{"compound": "TiTaAl₂", "space_group": "P2/m, no. 10", "method": "PBE", "mean atomic volume [Å^3/atom]": 17.0}